Simulation summary

* monoclinic AgAs₂O₆ (#12): DFT (r2SCAN) (remark: elastically unstable) 46 component of the elastic stiffness tensor in Voigt notation 24.7 GPa
* Sc2CuGa (Fm-3m): DFT (r2SCAN) 11 component of the elastic stiffness tensor in Voigt notation 141 GPa, 12 component of the elastic stiffness tensor in Voigt notation 68.3 GPa, 44 component of the elastic stiffness tensor in Voigt notation 67.3 GPa